DFT results

bare Pt(111), surface Pt atom (bonded to 9 Pt, and to Cl of the adsorbate; level with the adsorbate-free surface's top heavy atom; one of 3 alike) beside reacted Si2Cl6 (split into Cl3Si (on Pt), Cl2Si (on Pt) and Cl (on Pt)), coverage 0.94 per nm² / PBEsol ΔSCF on r²SCAN+rVV10 geometries (remark: its lab check passed, but had no case like this; other products may be lower) / core-level Pt 4f7/2 binding energy (from the Fermi level, calibrated to one measured line) 70.96 eV / core-level Pt 4f7/2 binding-energy shift (relative to the substrate's own line) -0.10 eV